HSE06 hybrid DFT predicts that a Si atom (bonded to 1 H at 1.47 Å, 2 O at 1.62 to 1.63 Å and 1 Si at 2.33 Å; 1.4 Å into the amorphous SiO2 from the interface) in a stack of SiO$_{2}$/Si$_{0.75}$Ge$_{0.25}$(110) system with the in-plane lattice parameter fixed to that of Si (remark: one small model of the interface) has an intrinsic-atomic-orbital (IAO) charge of Si (ground state) of 1.20 e.
HSE06 hybrid DFT gives a Si atom (bonded to 1 O at 1.65 Å and 3 Si at 2.33 to 2.50 Å; 2.5 Å from the defect's centre; 2.4 Å into the Si from the interface) at interstitial H (charge -1; at the interface) in a stack of model structure 2 for the SiO$_{2}$-on-Si(001) system (remark: one small model of the interface) an intrinsic-atomic-orbital (IAO) charge of Si (ground state) of 0.40 e.